Calculated properties

r2SCAN+rVV10 predicts that Im-3m Li(100) grown on Pm-3m Po(100) has a work per unit area to separate the interface into two free surfaces of 2.98 J m⁻², a shortest nearest-neighbor distance across the interface of 2.69 Å and a V_CPD of -1.50 eV. r2SCAN+rVV10 gives Rh(111) on LaAlO3(10−14) (rhombohedral perovskite structure) (remark: this method failed a lab check: a work of adhesion's change between two substrates) a reversible work per unit area to separate the interface into two free surfaces of 1.44 J m⁻², an interfacial work of adhesion (bounded above by 2γ of the metal) of 1.44 J m⁻² and a wetting angle of 117 deg.